Computed values

Calculations on the Pb2FeTaO6 (100) surface (space group I4/m) (5.6 Å thick film) with rMS-RPBEl (remark: not the ground state) yield a net moment of 0.50 μB/atom.